DFT results

Calculations on carbon ditelluride [Pa-3] with MS-PBEl (remark: doubtful: it includes the strain energy of another functional's geometry) yield an energy relative to the Ibam structure of 282.8 meV/atom.
With optB88-vdW, we obtain for MgLaAgGa<sub>2</sub> [I-4m2] a density of states within about 0.2 eV of the Fermi level of 0.498 states/eV per atom.
Calculations on Pb2HfZrO6 [P4/mmm] (on the lattice of Pb2HfTiO6) with MGGAC yield an electron effective mass of 0.26 m_e.
With r²SCANh, we obtain for Sr<sub>2</sub>CdSeO<sub>6</sub> [Fm-3m] (using the Ba<sub>2</sub>CdSeO<sub>6</sub> cell parameters) a computed smallest direct gap of 1.451 eV.
Calculations on Ti<sub>3</sub>CrB<sub>4</sub> [R-3m] with PBEsol yield a density of 4.701 g/cm³, a mean distance to the nearest neighbour of 2.175 Å, a lattice constant a of 3.103 Å, a lattice constant c of 30.34 Å and a mean distance from the B site to its 6 nearest neighbours of 2.195 Å.
With SevenNet-l3i5 (machine-learned potential), we obtain for Na<sub>2</sub>TiFCl<sub>4</sub> [P4/mmm] a volume of 23.5 Å³/atom.
With HSE06, we obtain for MnFe<sub>8</sub>Co<sub>3</sub>Ni<sub>4</sub> [P4mm] a computed band gap of 0.00 eV.
Calculations on LaSc<sub>3</sub>O<sub>6</sub> [Imm2] ((010) in-plane biaxial strain of +1%, no out-of-plane cell relaxation) with PBEsol yield a hole mass (harmonic mean over directions) of 1.079 m_e, an energy relative to the unstrained cell of 2.884 meV/atom and a mean in-plane stress, positive in tension of 4.095 GPa.
With MACE-MPA-0 (machine-learned potential), we obtain for Ti<sub>4</sub>IrAl<sub>5</sub> [P4/mmm] (remark: without LO-TO splitting) a highest zone-center phonon of 338 cm-1.
With optB88-vdW, we obtain for Ti<sub>2</sub>ZnN MAX phase a volume of 13.2 Å³/atom.
With MEAM (force field), we obtain for FeCo<sub>4</sub>Ni<sub>2</sub> [R3m] (-0.5% (0001) biaxial strain) an energy relative to the unstrained cell of 0.659 meV/atom and a mean in-plane stress, positive in tension of -1.960 GPa.
Calculations on CsSnI<sub>2</sub>Br perovskite [P4/mmm] with MACE-MPA-0 (machine-learned potential) yield a shear modulus (Hill average) of 8.26 GPa, a Young's modulus (Hill average) of 21.52 GPa, a highest zone-centre vibration of the computed cell of 51.10 cm⁻¹, an energy relative to the Pmmm structure of -44.31 meV/atom, a Poisson's ratio (Hill average) of 0.302 and a longitudinal speed of sound in a polycrystal of 2.645 km/s.